r2SCAN predicts that a phosphorus-for-oxygen substitution (P_O) (site 6 of 8) in Al₂TaNbO₈ [Cm, #8] (6.25% P doping) has a total spin magnetic moment of the cell of 1 μ_B and a maximum local spin moment of 0.327 μ_B.
mBEEF gives ordered In₄.₅Ga₀.₅Pb [Pmmm, #47] (remark: doubtful: the k-mesh, or the interpolation on it, may be too coarse) a DOS within ~0.4 eV of EF of 0.383 states/eV per atom.
PBEsol+DMFT gives Fe₃AuO [Cmcm, #63] a long-time d-shell moment in the paramagnet (maximum over sites) of 2.857 μ_B and a largest instantaneous d-shell moment m_inst of 2.980 μ_B.
HSE06 predicts that a neutral arsenic monovacancy (V_As) (site 1 of 3) in GaAl₅PAs₅ [R3, #146] (24-site supercell) (remark: doubtful) has a calculated widest gap in the density of states around EF of 0.800 eV and a total spin magnetic moment of the cell of 1 μ_B.
N12 gives a gallium-for-carbon substitution (Ga_C) in MnHgC₄N₄Se₄ [I4̄, #82] (sublattice concentration 1/8) a total spin magnetic moment of the cell of 7 μ_B and a maximum local spin moment of 4.167 μ_B.
PBEsol gives the (10-10) surface of In2S3 [R-3c] (7.6 Å film) an ionization potential of 6.31 eV.
MACE-MPA-0 (machine-learned potential) gives a (112̄0) slab of LaIrSbO₆ [P312, #149] (film thickness 10.6 Å) a surface energy of 1.18 J/m².
r²SCAN+rVV10 gives a (112̄0) slab of MgPb₂S₂Se [P3m1, #156] (film thickness 8.1 Å) a calculated lowest direct bandgap of 2.252 eV.
r2SCAN gives a neutral iridium-on-platinum antisite (Ir_Pt) (site 2 of 3) in IrPt₃Ge₄ [Pm, #6] (32 atoms per supercell, pure elements as reference) a formation energy E_f of 0.11 eV.
PBEsol gives a selenium-for-sulfur substitution (Se_S) in titanium(II) sulfide [P6₃/mmc, #194] (sublattice concentration 1/18) a DOS within ~0.4 eV of EF of 0.563 states/eV per atom.
MACE-MPA-0 (machine-learned potential) gives the (11-20) surface of LiYbPb [P-6m2] (4.8 Å film) a surface energy of 0.65 J/m².
PBEsol gives the (110) surface of Fe3Pt2Ni5 [P4/mmm] (3.7 Å film) (remark: doubtful) a DOS within ~0.2 eV of EF of 1.193 states/eV per atom.
HISS gives Gd₂Ni₈SiGe [Immm, #71] a calculated bandgap of 0.00 eV.
PET-OMat-S (machine-learned potential) gives Ga₄Al₃P₇ [I4̄m2, #119] a C44 of 61.86 GPa, a Hill-averaged Poisson ratio of 0.241 and a hardness (Vickers, empirical estimate) of 7.350 GPa.
LDA gives a bismuth-for-tellurium substitution (Bi_Te) (next to 4 Hg) in MgCd₂Hg₂Te₅ [F222, #22] (sublattice concentration 1/15) (remark: doubtful: it includes the strain energy of another functional's geometry) an energy of substitution of 1.21 eV.
mBJ gives Sb₃AsN₄O₄ [P1, #1] an average electron effective mass of 0.75 mₑ.
r²SCAN+rVV10 predicts that a nickel-for-cobalt substitution (Ni_Co) in Ru₂CoCu₂Al₅ [P4mm, #99] (sublattice concentration 1/4) has an energy of substitution of -0.39 eV.
optB88-vdW gives Ti₃Cu [P4/mmm, #123] (remark: doubtful: the average over energy may be far from the value at the Fermi level itself, and can even change the other way) a DOS within ~0.4 eV of EF of 1.047 states/eV per atom.
LDA gives a (11-20) film of KZnP (about 8 Å thick) a calculated lowest direct bandgap of 1.230 eV.
r2SCAN predicts that a (010) slab of double perovskite MgLa₂PtO₆ (film thickness 5.6 Å) has a surface energy of 1.58 J/m².
PBEsol gives ordered Ga₀.₈Al₀.₂As [Imm2, #44] a volume of 23.0 Å³/atom.
r2SCAN predicts that a neutral interstitial boron atom (Bᵢ) in SrZn₂In [R3m, #160] (32-site supercell) has a maximum host-atom displacement of 1.431 Å.
r2SCAN predicts that a neutral I vacancy (site 1 of 2) in Sr2TlInI6 [R3] (30-atom cell, from the pure elements) has a formation energy E_f of 3.51 eV.
HSE06 gives a (112̄0) slab of GaAl₃N₃As [P3m1, #156] (film thickness 8.2 Å) an electron affinity (EA) of 3.50 eV.